Calculated properties

crystal, space group, system, method, remark, "formation energy (charge 0, Fermi level at VBM) [eV]"
Na2HgO2, "I4/mmm, tetragonal", "Li atom occupying a Hg lattice site, growth conditions giving the lowest defect formation energy", r2SCAN with HSE06 band edges, further charges may be stable, 1.21